Simulation summary

orthorhombic Sr₂BiVO₆ in Cmc2₁ was studied in r²SCAN, where its ΔHf equals -2.69 eV atom⁻¹.
Within r2SCAN+rVV10, trigonal NaSc₂₈As₂₄Te₈ in P-3m1 is found to have a ΔHf of -1.51 eV atom⁻¹.
orthorhombic ordered Hf₀.₅Zr₀.₅Ni in Pmma was studied in r²SCAN, where its ΔHf equals -0.48 eV atom⁻¹.
Within r²SCAN, tetragonal Cs₂Cu₆S₅ in I4/mmm is found to have a ΔHf of -0.60 eV atom⁻¹.
tetragonal Na₂RuRhGa₄ in P4/mmm was studied in PBEsol, where its ΔHf equals -0.24 eV atom⁻¹.
Cr4C3N in R3m was studied in r²SCAN, where its ΔHf equals -0.07 eV atom⁻¹.
Within r²SCAN, triclinic GdGe₃₉SbSe₃₂S₇ in P1 is found to have a ΔHf of -0.21 eV atom⁻¹.
Zr2Be2Cl in P63/mmc was studied in r²SCAN, where its ΔHf equals -0.69 eV atom⁻¹.